DFT results

## Sn2Ga3Ni5 [Cmcm]
r²SCAN results
interband part of Im ε(ω) at a photon energy of 0.5 eV: 68
interband part of Im ε(ω) at a photon energy of 0.75 eV: 44
interband part of Im ε(ω) at a photon energy of 1 eV: 25
interband part of Im ε(ω) at a photon energy of 1.25 eV: 16
interband part of Im ε(ω) at a photon energy of 1.5 eV: 14
interband part of Im ε(ω) at a photon energy of 2 eV: 13

## Y2O5C [C2/c]
r²SCAN results
conduction-band effective mass: 1.20 mₑ

## Pd5CoTe [P4/mmm]
r²SCAN results
cell volume per atom: 17 Å^3/atom

## Re7B3 [P6_3mc]
r²SCAN results
formation energy from the elements: -0.2 eV/atom

## WAgBa2O6 [C2/m]
r²SCAN results
conduction-band effective mass: 1.50 mₑ

## AgPdLa2 [P2_1/m]
r²SCAN results
interband part of Im ε(ω) at a photon energy of 3 eV: 8.7
interband part of Im ε(ω) at a photon energy of 5 eV: 5.6

## Y2PdZn [P4/mmm]
r²SCAN results
4d orbital population per Y atom (occupied states): 2.2
mean energy of the filled yttrium 4d states measured from the Fermi level: -2.01 eV
4d orbital population per Pd atom (occupied states): 9.3
mean energy of the filled palladium 4d states measured from the Fermi level: -3.30 eV
3d orbital population per Zn atom (occupied states): 9.9
mean energy of the filled zinc 3d states measured from the Fermi level: -7.31 eV

## CeLiNa2Cl6 [P2_1/c]
r²SCAN+U results
E above hull: 48 meV/atom
mass density: 2.73 g/cm^3

## La4N2Te3 [C2/m]
r²SCAN+rVV10 results
shear modulus G: 24.7 GPa
E: 63.3 GPa
Poisson's ratio: 0.28
mass density: 6.21 g/cm^3
bulk modulus: 47.2 GPa
universal anisotropy: 0.34

## MgAg7In4 [P-1]
r²SCAN results
resistivity × MFP, worst axis: 21.0 ×10⁻¹⁶ Ω m²

## Al3Pd2Rh [P-3m1]
r²SCAN results
mean atoms-in-molecules (AIM) charge on Rh: -2.23 e
mean atoms-in-molecules (AIM) charge on Pd: -1.75 e
mean atoms-in-molecules (AIM) charge on Al: 1.91 e

## C17H18O3 [Cc]
r²SCAN+rVV10 results
cell volume per atom: 9 Å^3/atom